Q: What does EV93 give for rhombohedral MgAl₂HfO₆ (space group R3)?
A: The theoretical min. direct gap is 5.682 eV.

Task: estimate the DFT-HSE06 result for Ca2SnSe3 (space group P-3m1).
Answer: cell length a 4.225 Å, lattice parameter c 10.44 Å, D_calc 4.486 g/cm^3, average nearest-neighbour interatomic distance 2.987 Å and average distance between Se and its 6 nearest neighbours 2.996 Å

Task: estimate the r2SCAN+SOC result for rhombohedral In₂GeS (space group R-3m).
Answer: V/N 22.5 Å³ per atom

Task: estimate the DFT-r2SCAN result for rhombohedral Mg₂HgZnS₄ (space group R3m).
Answer: cell length a 3.991 Å, lattice parameter c 39.45 Å, D_calc 4.055 g/cm^3 and average nearest-neighbour interatomic distance 2.422 Å